First-principles data

La3InSi (Fmm2, No. 42) / r2SCAN / La 5d electron count per atom (filled states): 2.1 / occupied La 5d band centre relative to EF: -1.56 eV / La 4f electron count per atom (filled states): 0.1 / occupied La 4f band centre relative to EF: -1.08 eV / In 5s electron count per atom (filled states): 1.2 / occupied In 5s band centre relative to EF: -5.33 eV
Y2FeRhAl4 (Amm2) / r2SCAN / formation energy per atom: -0.60 eV/atom
C6H14Cl2FeNO5 (P-1, No. 2) / r2SCAN+rVV10 shifted to the HSE06 gap / principal refractive index at 589 nm (40° from a): 1.63 / RI at 589 nm (vibration direction 40° from b): 1.67 / refractive index n for 589 nm light polarised at 32° to the c axis: 1.69
Au4Zn3 (I4/mmm, No. 139) / r2SCAN / calculated bandgap: 0.00 eV
CoNi2IrAl4 (R-3m) / r2SCAN / unscreened Drude plasma frequency ħω_p: 5.00 eV / minimum unscreened plasma energy over polarizations: 4.74 eV / lowest plasmon energy ħω_pl: 20.32 eV / Q_LSP (−ε′/ε″) at 633 nm: 0.22 / solar absorptivity of the opaque material: 42 % / T_vis of a 10 nm film: 37 %
Ba3MgSb2O9 (P-3m1) / r2SCAN / mean Bader charge on barium atoms: 1.58 e / mean Bader charge on magnesium atoms: 1.78 e / mean Bader charge on antimony atoms: 3.01 e / mean Bader charge on oxygen atoms: -1.40 e
laitakarite (Bi4Se3) (R-3m) / r2SCAN+rVV10 / interband ε2 at 3 eV: 27 / interband ε2 at 5 eV: 4.1
Rb3AcBi2S6 (C2/m, No. 12) / r2SCAN+rVV10 / energy spacing of the two uppermost valence bands: 0.12 eV
La2Ir3PdSn4 (P-4m2, No. 115) / r2SCAN / Pd 4d electron count per atom (filled states): 9.3 / occupied Pd 4d band centre relative to EF: -3.35 eV / Sn 5s electron count per atom (filled states): 1.3 / occupied Sn 5s band centre relative to EF: -7.94 eV / Sn 5p electron count per atom (filled states): 2.6 / occupied Sn 5p band centre relative to EF: -3.29 eV
Li3PrBi2 (P-3m1, No. 164) / r2SCAN / real relative permittivity (n² − k²) at 633 nm: 8.2 / imaginary part of the relative permittivity at 633 nm: 15
Zr6C2N (P-31m, No. 162) / r2SCAN / average Bader volume of Zr: 18.6 Å3 / average Bader volume of C: 14.8 Å3 / average Bader volume of N: 12.6 Å3
Ba3SrIn (Pmma, No. 51) / r2SCAN / nearest-neighbour Ba–In distance: 3.63 Å / smallest strontium–strontium separation d_min: 4.29 Å